Calculated properties

ωB97X-D3(BJ) gives gaseous WF4(NH2) (name: amidotetrafluorotungsten) a maximum Hirshfeld atomic spin population for F of 0.08 and a Hirshfeld spin population ρ_s(amido) of 0.04.

ωB97X-D3(BJ) predicts that gaseous NbF4(NHMe)⁻ (doublet, anion of: tetrafluoro(methylamido)niobium) has a maximum Hirshfeld atomic spin population for F of 0.05 and a Hirshfeld spin population on the methylamido ligand of 0.05.

ωB97X-D3(BJ) gives gaseous NbF4Cl⁺ (doublet, cation of: chlorotetrafluoroniobium) a maximum Hirshfeld atomic spin population for F of 0.01 and a Hirshfeld spin density on Cl of 0.97.

ωB97X-D3(BJ) predicts that gaseous WF5(NHMe)⁻ (doublet, anion of: pentafluoro(methylamido)tungsten) has a maximum Hirshfeld atomic spin population for F of 0.06 and a Hirshfeld spin population on the methylamido ligand of 0.04.